DFT (r2SCAN) gives Zn2Yb (space group Imma) a formation energy of -0.39 eV/atom.
DFT (r2SCAN) gives PdPrKO3 (space group C2/m) a formation energy of -2.12 eV/atom.
DFT (r2SCAN) predicts that Zr2AgNaF11 (space group P-1) has a formation energy of -3.36 eV/atom.
DFT (r2SCAN) gives MgS (space group R3m) a formation energy of -1.65 eV/atom. Experimentally, MgS (rock-salt, Fm-3m) has a formation enthalpy of -351 kJ/mol (298 K).
DFT (r2SCAN) predicts that RuO(SO4) (space group C2/c) has a formation energy of -1.21 eV/atom.
DFT (r2SCAN) gives RbHo2Cu3S5 (space group Cmcm) a formation energy of -1.46 eV/atom.
r²SCAN+rVV10 predicts that MgCdSe2 (space group Pmc21) has a formation energy of -1.09 eV/atom.
DFT (r2SCAN) gives TaCaO2N (space group Pmc2_1) a formation energy of -2.67 eV/atom.
DFT (r2SCAN) gives AgInCr4Se8 (space group F-43m) a formation energy of -0.78 eV/atom.
DFT (r2SCAN) predicts that GaCo5S8 (space group F-43m) has a formation energy of -0.57 eV/atom.
DFT (r2SCAN) predicts that Co2KSe2 (space group I4/mmm) has a formation energy of -0.60 eV/atom.
DFT (r2SCAN) predicts that CaCO3 (space group P321) has a formation energy of -2.42 eV/atom. Measurements on CaCO3 (calcite, R-3c) find a formation enthalpy of -1206.9 kJ/mol (298 K).
DFT (r2SCAN) predicts that SrB2C2 (space group I4/mcm) has a formation energy of -0.38 eV/atom.
DFT (r2SCAN) predicts that SrB4S7 (space group Pmn21) has a formation energy of -0.83 eV/atom.
DFT (r2SCAN) gives spinel Sc2MgSe4 (space group Fd-3m) a formation energy of -1.83 eV/atom.
DFT (r2SCAN) gives MgSiO3 post-perovskite a formation energy of -2.82 eV/atom. Experiment gives MgSiO3 (enstatite, Pbca) a formation enthalpy of -1548.9 kJ/mol (298 K).
r²SCAN+U gives Ni2O(SO4) (space group C2/m) a formation energy of -1.38 eV/atom.
DFT (r2SCAN) gives Zr6N5 (space group C2/m) a formation energy of -1.80 eV/atom.
DFT (r2SCAN) gives CrSi2 (space group I4/mmm) a formation energy of -0.27 eV/atom. Experiment gives CrSi2 (P6222) a formation enthalpy of -80 kJ/mol (298 K).
DFT (r2SCAN) predicts that AgCoS2 (space group R-3m) has a formation energy of -0.40 eV/atom.
r²SCAN+rVV10 gives Y2C electride (space group R-3m) a formation energy of -0.43 eV/atom.
DFT (r2SCAN) gives GaLaBaO4 (space group P2_12_12_1) a formation energy of -2.99 eV/atom.
DFT (r2SCAN) gives Li2(BF4)F (space group I41/amd) a formation energy of -3.15 eV/atom.
DFT (r2SCAN) predicts that ReSc6O12 (space group R-3) has a formation energy of -3.40 eV/atom.
r²SCAN+U gives V5MgO10 (space group P1) a formation energy of -2.52 eV/atom.
DFT (r2SCAN) gives FeMo3S4 (space group P-1) a formation energy of -0.71 eV/atom.
DFT (r2SCAN) predicts that Y2BaF8 (space group C2/m) has a formation energy of -4.43 eV/atom.
r²SCAN+U gives CrB2F8 (space group C2/c) a formation energy of -2.96 eV/atom.
DFT (r2SCAN) predicts that Cu2Ba2P2Te2O13 (space group C2/c) has a formation energy of -2.04 eV/atom.
r²SCAN+rVV10 predicts that ordered CuGa0.5Al0.5Te2 (space group I-4) has a formation energy of -0.36 eV/atom.
DFT (r2SCAN) predicts that NiLiH3 (space group Pm-3m) has a formation energy of -0.29 eV/atom.
r²SCAN+U predicts that MnTbO3 (space group Pnma) has a formation energy of -3.06 eV/atom.